At the r²SCAN level, the (111) surface of Ag4(SO4)Se in P213 (remark: may be polar) shows an E_surf of 0.46 J/m2.
According to HSE06, LiMnTiO4 in P4322 has a calculated direct band gap of 3.12 eV.